Task: estimate the r2SCAN meta-GGA result for the 90° Lomer dislocation in GaSb [#216] (Burgers vector 1/2⟨110⟩, line along ⟨110⟩, glide plane (001), core structure: 5/7 ring, dipole array with cores 22 Å apart) (remark: not checked against measurements; the crystal between the cell's cores is strongly sheared).
Answer: (ΔV/V_bulk)_min of the atomic Voronoi cells at the Ga core -10.8 % and maximum change in atomic Voronoi volume relative to bulk at the Ga core 21.2 %

Q: What does r2SCAN meta-GGA give for the interstitial-type Frank partial dislocation in BP [#216] (Burgers vector 1/3⟨111⟩, line along ⟨110⟩, fault plane (111), lowest core structure found, dipole array with cores 16 Å apart) (remark: not checked against measurements)?
A: The (ΔV/V_bulk)_min of the atomic Voronoi cells at the P core is -13.5 % and the maximum change in atomic Voronoi volume relative to bulk at the P core is 18.3 %.